Calculated properties

crystal  symmetry  functional  frequency of the lowest Γ-point optical mode (negative values denote imaginary frequencies) [1/cm]
MoRu  Pmma  HSEsol  -55.29